Formula  Space group  Case  Method  Remark  Result
ZnSeF  C2, #5  (100) surface, film 17.0 angstroms in thickness  MVS  -  computed energy gap 1.85 eV
Hf3Ir2CuAl3  P31m, #157  platinum atom occupying an iridium lattice site, 1/6 substitution  BEEF-vdW  -  ΔE_sub -0.13 eV
Ca8Mg2In  Imm2, #44  (010) surface, film 8.8 angstroms in thickness  DFT (PBEsol)  -  density of electronic states g(E) within roughly 0.2 eV on either side of the Fermi level 0.905 states/eV per atom
Fe3C-type Pt3Si  -  -  r2SCAN+rVV10  -  density of electronic states g(E) within roughly 0.4 eV on either side of the Fermi level 0.298 states/eV per atom
Fe3Ge  Fm-3m  Ca substituting for Fe (next to 4 Fe and 4 Ge), 1 in 24  r2SCAN meta-GGA  -  a 5.851 Å; average nearest-neighbor distance at the 8-coordinate dopant site 2.722 Å; volume change per atom 5.221 %
Cu2CdGeS3Se  Cm, #8  (010) surface, film 7.8 angstroms in thickness  HSE03  -  VBM depth below vacuum 6.29 eV
TiPt2S2Se4  P-3m1  Cl substituting for Se (site 1 of 2), 1 in 16  HSE06+D3(BJ)  -  density of electronic states g(E) within roughly 0.4 eV on either side of the Fermi level 0.278 states/eV per atom
Mg2Pd3Zn4  C2/m, #12  (001) surface, film 15.0 angstroms in thickness  EV93  -  E_vac − EF 3.89 eV
Sr4AsPClBr  P2/m, #10  -  r2SCAN meta-GGA  -  B0 32 GPa
RhPd8  I4/mmm, #139  neutral hydrogen at an interstitial site, 27-site supercell, μ_Rh at the Rh-rich limit  r2SCAN meta-GGA  -  formation energy -0.04 eV
KAlSe2  C2/c, #15  -  PET-OMat-S+D3(BJ) (machine-learned potential)  -  VRH shear modulus G 6.80 GPa; Young's modulus (Voigt–Reuss–Hill average) 18.25 GPa; Poisson's ratio (Hill) 0.343; longitudinal sound speed in the polycrystalline material 2.960 km/s; shear sound speed (polycrystalline) 1.447 km/s; elastic-constant Debye temperature TD 158.1 K
Li2ZnSi  F-43m  -  DFT (PBEsol)  -  a 5.976 Å; crystallographic density Dx 3.340 g/cc; average nearest-neighbor distance 2.588 Å; shortest interatomic contact 2.588 Å
TaIrCu4  F-43m  neutral Ta vacancy, 24-atom cell, from the pure elements  r2SCAN meta-GGA  -  formation energy 3.94 eV
monoclinic NbTe2  -  cadmium atom occupying a niobium lattice site (site 2 of 2), 1/9 substitution  SOGGA  doubtful: it includes the strain energy of another functional's geometry  ΔE_sub 2.15 eV
ZrI2  -  neutral I vacancy (site 2 of 2) in a sheet, 36-atom cell  DFT (PBEsol)  -  thickness excluding van der Waals radii 4.401 Å; mean radial displacement of the defect's first coordination shell (positive outward) 0.027 Å; largest atomic shift in the host crystal 0.133 Å
TlCl2Br  Cm, #8  nanosheet, 1L  rVV10  doubtful  VBM depth below vacuum 7.49 eV